Computed values

Ca4Bi2O9 (space group P-3c1), partner: Ag(111) by r2SCAN+rVV10 -> work of adhesion to Ag(111) (r2SCAN+rVV10) 1.62 J m⁻², wetting ratio W_ad/2γ with Ag(111) (r²SCAN+rVV10) 0.69, interface energy with Ag(111) (r2SCAN+rVV10) 0.59 J m⁻²